Simulation summary

r²SCAN predicts that Cr at the Σ19 (116)[1$\bar{1}$0] STGB in bcc Mo (substitutional at the most open Mo site, one solute per 0.61 nm²) (remark: this method missed its lab check) has a segregation energy from a substitutional site in bulk Mo (negative if bound) of -0.13 eV.